Q: What does HSE06+D3(BJ)//r2SCAN+rVV10 give for a 4-atom Ir cluster on Si(111), with one CH3 on each top Si atom (lowest form found, unreacted with the surface) (remark: the same calculation in r2SCAN+rVV10 missed its lab check)?
A: The E$_b$/n relative to isolated gas-phase atoms (positive = bound) is 3.20 eV.

Q: What does r2SCAN+rVV10 give for tricarbonyl(1,3-cyclohexadiene)ruthenium adsorbed on α-cristobalite SiO2(101) with 4.9 single silanols per nm² (0.61 intact molecules per nm²)?
A: The minimum H-bond length, surface O-H···O (H···acceptor distance) is 2.09 Å and the largest Δd(Ru-C) on adsorption is 0.019 Å.

Q: What does RPBE//rev-vdW-DF2 give for the reaction NH3* → NH2* + H* on Ir(111) precovered with 7.8 NH per nm² (1.03 nm² cell) (remark: not checked against measurements)?
A: The reaction energy for separately adsorbed reactants and products is 0.45 eV.

Task: estimate the r2SCAN+rVV10 on rescaled r2SCAN geometries result for interstitial He in RuAl (Pm-3m) (under 1 bar of He, if no compound forms) (remark: not checked against measurements).
Answer: log10 of the helium solubility (atoms per host atom) at 100 °C -69.6, log10 of the helium solubility (atoms per host atom) at 400 °C -41.3 and log10 of the helium solubility (atoms per host atom) at 800 °C -28.1

Q: What does ωB97M-V//ωB97X-D3(BJ) give for gaseous Mn(O2CH) (name: (formato)manganese)?
A: The Mn 4s AO contribution to the excess-electron MO (optimized anion) is 79 %, the Mn 3d AO contribution to the excess-electron MO (optimized anion) is 5 %, the O 2p AO contribution to the excess-electron MO (optimized anion) is 4 %, the proportion of the added electron's orbital lying outside the occupied shells of the free atoms at the optimized anion geometry is 10 % and the r$_{rms}$ of the extra electron's orbital in the relaxed anion is 2.3 Å.

Task: estimate the r2SCAN+rVV10 result for one Cu adatom on freestanding perfect h-BN monolayer with the in-plane lattice expanded by 4% biaxially (remark: this method missed its lab check).
Answer: binding energy at the most stable site, relative to the free atom (positive = bound) 0.67 eV, penetration transition-state energy vs. free atom 4.43 eV, energy at the most stable site relative to bulk Cu 3.47 eV and E$_f$ of the penetration transition state (μ_Cu = bulk Cu) 8.57 eV

Q: What does DFT-HSE06 give for N on O's site next to a vacancy of O in InGaZnO4 (P2/m) (Ga and Zn ordered in rows, charge 0, spin 1/2, on the O site with 2 Ga and 2 Zn at a mean 1.99 Å and the O site with 2 Ga and 2 Zn at a mean 2.03 Å, about C1 symmetry, nucleus: O with 1 Ga at 1.93 Å and 3 In at 2.22 to 2.23 Å, 1.93 Å from the atom with the most spin) (remark: this charge is never the stable one)?
A: The smallest-magnitude principal value of the ¹⁷O hyperfine tensor is -65.7 MHz, the oxygen-17 hyperfine interaction tensor eigenvalue with the middle absolute value is -66.0 MHz, the ¹⁷O principal hyperfine coupling constant (largest in magnitude) is -93.0 MHz and the core contribution to the ¹⁷O Fermi contact term is 6.34 MHz.

Q: What does r2SCAN+rVV10 give for the reaction Hf(NMe2)4 → Hf(NMe2)3* + NMe2* (dissociative adsorption) on InP(110) surface, no adsorbates or surface termination groups (in-plane supercell area 1.47 nm²)?
A: The interatomic distance of the newly created Hf-P bond in the reaction product is 2.56 Å and the interatomic distance of the newly created N-In bond in the reaction product is 2.10 Å.

Q: What does ωB97M-V/SMD//B3LYP-D4 with 12 explicit outer waters and a learned potential's vibrations give for the aqueous conversion of [Ta(OH)3(H2O)3]²⁺ (octahedral, singlet) to [Ta(OH)3(H2O)4]²⁺ (pentagonal bipyramidal, singlet) (balancing H2O in the liquid state) (remark: not checked against measurements; unsure by about 10 kJ/mol)?
A: The Gibbs energy change under standard-state conditions at 25 °C is 48.0 kJ mol⁻¹.

Q: What does ωB97X-D3(BJ) give for gaseous Fe(CO)4(PH3)⁺ (doublet, cation of: tetracarbonyl(phosphine)iron)?
A: The highest Hirshfeld spin population on one carbonyl ligand is 0.03 and the Hirshfeld spin population on the PH₃ ligand is 0.02.

Q: What does r2SCAN+rVV10 give for monoclinic (P21/c) HfO2 with Sc on 9.38% of the cation sites and P on 9.38% of the cation sites (stress-free, one quasi-random Hf26Sc3P3O64 cell) (remark: not checked against measurements)?
A: The shortest edge length of the pseudo-cubic unit cell is 5.083 Å, the length of the middle pseudocubic axis is 5.123 Å and the longest pseudocubic lattice constant is 5.312 Å.

Task: estimate the transition-state theory on rev-vdW-DF2//r2SCAN+rVV10 result for (cyclopentadienyl)tris(dimethylamido)hafnium adsorbed on a full inhibitor layer of diethyl sulfide (bound by Et2S → C2H5S* + C2H5*; 2.7 per nm²) on W(110) (clean surface) (1.48 nm² supercell, gas pressure 10 Pa) (remark: not checked against measurements; with estimated vibrations).
Answer: log10 θ$_{eq}$ of the intact molecule at 250 °C, neglecting reactions -10.0